DFT results

| Crystal | Symmetry | System | Functional | Remark | Energy of CH4's fragments side by side in r2SCAN [eV] |
|---|---|---|---|---|---|
| hexagonal InIrLa (11$\bar{2}$1) surface | P$\bar{6}$2m, No. 189 | - | r2SCAN | on the IrIn side of (11−21), nearest to Ir | 0.12 |
| Zr3N4 | Pnma | (100) surface | r2SCAN | on (100), C next to Zr, H to N | -0.62 |
| Pd4Se | P-421c | (112) surface | r2SCAN | on the Pd side of (112), nearest to Pd | 0.23 |